pair of neutral S and Tc atoms in vacuum, lowest-energy electronic state found
functional: scalar-relativistic r2SCAN
HOMO energy at 1.2 Å: -3.88 eV
HOMO energy at 1.3 Å: -4.13 eV
HOMO energy at 1.4 Å: -4.23 eV
HOMO energy at 1.5 Å: -4.26 eV
HOMO energy at 1.6 Å: -4.46 eV
HOMO energy at 1.8 Å: -4.76 eV

pair of neutral Ge and Cd atoms in vacuum, lowest-energy electronic state found
functional: scalar-relativistic r2SCAN
HOMO energy at 1.4 Å: -5.74 eV
HOMO energy at 1.5 Å: -5.60 eV
HOMO energy at 1.6 Å: -5.46 eV
HOMO energy at 1.8 Å: -5.20 eV
HOMO energy at 2 Å: -4.98 eV
HOMO energy at 2.2 Å: -4.78 eV

an isolated pair of neutral Zn and Tc atoms, lowest electronic state found
functional: scalar-relativistic r2SCAN
HOMO energy at 0.3 Å: -3.97 eV
HOMO energy at 0.35 Å: -4.12 eV
HOMO energy at 0.4 Å: -4.51 eV
HOMO energy at 0.45 Å: -4.50 eV
HOMO energy at 0.5 Å: -4.75 eV
HOMO energy at 0.6 Å: -3.97 eV

pair of neutral Zr and Re atoms in vacuum, lowest-energy electronic state found
functional: scalar-relativistic r2SCAN
HOMO energy at 0.35 Å: -4.06 eV
HOMO energy at 0.4 Å: -3.25 eV
HOMO energy at 0.45 Å: -1.28 eV
HOMO energy at 0.5 Å: -1.97 eV
HOMO energy at 0.6 Å: -2.13 eV
HOMO energy at 0.7 Å: -2.06 eV

an isolated pair of neutral F and Pt atoms, lowest electronic state found
functional: scalar-relativistic r2SCAN
HOMO energy at 0.6 Å: -4.94 eV
HOMO energy at 0.7 Å: -4.72 eV
HOMO energy at 0.8 Å: -4.43 eV
HOMO energy at 0.9 Å: -3.94 eV
HOMO energy at 1 Å: -3.66 eV
HOMO energy at 1.1 Å: -3.81 eV

an isolated pair of neutral O and Ag atoms, lowest electronic state found
functional: scalar-relativistic r2SCAN
HOMO energy at 0.2 Å: -5.74 eV
HOMO energy at 0.25 Å: -5.28 eV
HOMO energy at 0.3 Å: -5.45 eV
HOMO energy at 0.35 Å: -5.67 eV
HOMO energy at 0.4 Å: -5.75 eV
HOMO energy at 0.45 Å: -5.87 eV

pair of neutral He and La atoms in vacuum, lowest-energy electronic state found
functional: scalar-relativistic r2SCAN
HOMO energy at 0.1 Å: -3.25 eV
HOMO energy at 0.125 Å: -3.22 eV
HOMO energy at 0.15 Å: -1.88 eV
HOMO energy at 0.2 Å: -2.12 eV
HOMO energy at 0.25 Å: -2.19 eV
HOMO energy at 0.3 Å: -1.98 eV

pair of neutral B and Cs atoms in vacuum, lowest-energy electronic state found
functional: scalar-relativistic r2SCAN
remark: the basis may hold a barely bound electron too tightly
HOMO energy at 0.15 Å: -0.91 eV
HOMO energy at 0.45 Å: -0.90 eV

an isolated pair of neutral Ge and Xe atoms, lowest electronic state found
functional: scalar-relativistic r2SCAN
HOMO energy at 1.3 Å: -3.59 eV
HOMO energy at 1.4 Å: -3.65 eV
HOMO energy at 1.5 Å: -3.69 eV
HOMO energy at 1.6 Å: -3.74 eV
HOMO energy at 1.8 Å: -3.82 eV
HOMO energy at 2 Å: -3.90 eV

an isolated pair of neutral Ar and Se atoms, lowest electronic state found
functional: scalar-relativistic r2SCAN
HOMO energy at 3 Å: -5.85 eV
HOMO energy at 3.25 Å: -5.91 eV

pair of neutral Fe and Pt atoms in vacuum, lowest-energy electronic state found
functional: scalar-relativistic r2SCAN
HOMO energy at 1.3 Å: -3.74 eV
HOMO energy at 1.4 Å: -4.34 eV
HOMO energy at 1.5 Å: -4.38 eV
HOMO energy at 1.6 Å: -4.17 eV
HOMO energy at 1.8 Å: -3.74 eV
HOMO energy at 2 Å: -3.82 eV

pair of neutral B and Mg atoms in vacuum, lowest-energy electronic state found
functional: scalar-relativistic r2SCAN
HOMO energy at 1.3 Å: -4.91 eV
HOMO energy at 1.4 Å: -5.02 eV
HOMO energy at 1.5 Å: -5.06 eV
HOMO energy at 1.6 Å: -4.81 eV
HOMO energy at 1.8 Å: -4.45 eV
HOMO energy at 2 Å: -4.61 eV

pair of neutral C and Os atoms in vacuum, lowest-energy electronic state found
functional: scalar-relativistic r2SCAN
HOMO energy at 0.2 Å: -3.67 eV
HOMO energy at 0.25 Å: -3.66 eV
HOMO energy at 0.3 Å: -3.71 eV
HOMO energy at 0.35 Å: -3.93 eV
HOMO energy at 0.4 Å: -4.15 eV
HOMO energy at 0.45 Å: -4.23 eV

pair of neutral Mg and Sr atoms in vacuum, lowest-energy electronic state found
functional: scalar-relativistic r2SCAN
HOMO energy at 0.2 Å: -4.86 eV
HOMO energy at 0.25 Å: -4.94 eV
HOMO energy at 0.3 Å: -4.45 eV
HOMO energy at 0.35 Å: -3.96 eV
HOMO energy at 0.4 Å: -3.73 eV
HOMO energy at 0.45 Å: -3.43 eV

pair of neutral Mn and Zn atoms in vacuum, lowest-energy electronic state found
functional: scalar-relativistic r2SCAN
HOMO energy at 0.6 Å: -4.32 eV
HOMO energy at 0.7 Å: -4.44 eV
HOMO energy at 0.8 Å: -4.57 eV
HOMO energy at 0.9 Å: -4.39 eV
HOMO energy at 1 Å: -3.56 eV
HOMO energy at 1.1 Å: -3.95 eV

pair of neutral Xe and Tl atoms in vacuum, lowest-energy electronic state found
functional: scalar-relativistic r2SCAN
HOMO energy at 0.4 Å: -4.12 eV
HOMO energy at 0.45 Å: -4.50 eV
HOMO energy at 0.5 Å: -4.28 eV
HOMO energy at 0.6 Å: -4.24 eV
HOMO energy at 0.7 Å: -2.47 eV
HOMO energy at 0.8 Å: -3.32 eV

an isolated pair of neutral Fe and Cs atoms, lowest electronic state found
functional: scalar-relativistic r2SCAN
HOMO energy at 0.7 Å: -2.32 eV
HOMO energy at 0.8 Å: -3.86 eV
HOMO energy at 0.9 Å: -3.68 eV
HOMO energy at 1 Å: -3.87 eV
HOMO energy at 1.1 Å: -4.73 eV
HOMO energy at 1.2 Å: -5.06 eV

pair of neutral I and W atoms in vacuum, lowest-energy electronic state found
functional: scalar-relativistic r2SCAN
HOMO energy at 0.4 Å: -5.24 eV
HOMO energy at 0.45 Å: -4.97 eV
HOMO energy at 0.5 Å: -5.82 eV
HOMO energy at 0.6 Å: -4.17 eV
HOMO energy at 0.7 Å: -2.47 eV
HOMO energy at 0.8 Å: -2.98 eV

an isolated pair of neutral Se and Re atoms, lowest electronic state found
functional: scalar-relativistic r2SCAN
HOMO energy at 1.4 Å: -4.60 eV
HOMO energy at 1.5 Å: -4.28 eV
HOMO energy at 1.6 Å: -4.13 eV
HOMO energy at 1.8 Å: -4.42 eV
HOMO energy at 2 Å: -4.73 eV
HOMO energy at 2.2 Å: -5.01 eV

pair of neutral Co and Cd atoms in vacuum, lowest-energy electronic state found
functional: scalar-relativistic r2SCAN
HOMO energy at 2.2 Å: -4.18 eV
HOMO energy at 2.4 Å: -3.94 eV

pair of neutral Rb and Cd atoms in vacuum, lowest-energy electronic state found
functional: scalar-relativistic r2SCAN
HOMO energy at 0.7 Å: -2.90 eV
HOMO energy at 0.8 Å: -2.74 eV
HOMO energy at 0.9 Å: -2.60 eV
HOMO energy at 1 Å: -2.61 eV
HOMO energy at 1.1 Å: -2.63 eV
HOMO energy at 1.2 Å: -2.63 eV

isolated neutral Tc–Tc atom pair, lowest-energy electronic state found
functional: scalar-relativistic r2SCAN
HOMO energy at 1.3 Å: -3.27 eV
HOMO energy at 1.4 Å: -3.10 eV
HOMO energy at 1.5 Å: -3.07 eV
HOMO energy at 1.6 Å: -3.31 eV
HOMO energy at 1.8 Å: -3.70 eV
HOMO energy at 2 Å: -3.72 eV

pair of neutral Hg and Pb atoms in vacuum, lowest-energy electronic state found
functional: scalar-relativistic r2SCAN
HOMO energy at 2.8 Å: -4.19 eV

an isolated pair of neutral Co and Zn atoms, lowest electronic state found
functional: scalar-relativistic r2SCAN
HOMO energy at 0.6 Å: -6.51 eV
HOMO energy at 0.7 Å: -6.54 eV
HOMO energy at 0.8 Å: -5.43 eV
HOMO energy at 0.9 Å: -4.81 eV
HOMO energy at 1 Å: -4.30 eV
HOMO energy at 1.1 Å: -4.10 eV

an isolated pair of neutral Mn and Sb atoms, lowest electronic state found
functional: scalar-relativistic r2SCAN
HOMO energy at 1.3 Å: -5.09 eV
HOMO energy at 1.4 Å: -5.00 eV
HOMO energy at 1.5 Å: -4.78 eV
HOMO energy at 1.6 Å: -4.66 eV
HOMO energy at 1.8 Å: -4.37 eV
HOMO energy at 2 Å: -4.33 eV

pair of neutral Al and Br atoms in vacuum, lowest-energy electronic state found
functional: scalar-relativistic r2SCAN
HOMO energy at 0.5 Å: -1.97 eV
HOMO energy at 0.6 Å: -1.68 eV
HOMO energy at 0.7 Å: -2.87 eV
HOMO energy at 0.8 Å: -3.11 eV
HOMO energy at 0.9 Å: -3.27 eV
HOMO energy at 1 Å: -3.48 eV

pair of neutral Sb and Te atoms in vacuum, lowest-energy electronic state found
functional: scalar-relativistic r2SCAN
HOMO energy at 0.8 Å: -3.23 eV
HOMO energy at 0.9 Å: -2.12 eV
HOMO energy at 1 Å: -2.23 eV
HOMO energy at 1.1 Å: -2.43 eV
HOMO energy at 1.2 Å: -2.63 eV
HOMO energy at 1.3 Å: -2.81 eV

pair of neutral Ga and Re atoms in vacuum, lowest-energy electronic state found
functional: scalar-relativistic r2SCAN
HOMO energy at 0.35 Å: -5.73 eV
HOMO energy at 0.4 Å: -5.43 eV
HOMO energy at 0.45 Å: -5.38 eV
HOMO energy at 0.5 Å: -5.24 eV
HOMO energy at 0.6 Å: -5.56 eV
HOMO energy at 0.7 Å: -5.30 eV

pair of neutral He and Sr atoms in vacuum, lowest-energy electronic state found
functional: scalar-relativistic r2SCAN
HOMO energy at 3.5 Å: -3.49 eV
HOMO energy at 3.75 Å: -3.52 eV

pair of neutral S and W atoms in vacuum, lowest-energy electronic state found
functional: scalar-relativistic r2SCAN
HOMO energy at 2 Å: -4.10 eV

pair of neutral Ar and Y atoms in vacuum, lowest-energy electronic state found
functional: scalar-relativistic r2SCAN
HOMO energy at 3.25 Å: -3.07 eV
HOMO energy at 3.5 Å: -3.12 eV

pair of neutral Zn and Br atoms in vacuum, lowest-energy electronic state found
functional: scalar-relativistic r2SCAN
HOMO energy at 2 Å: -5.55 eV
HOMO energy at 2.2 Å: -5.89 eV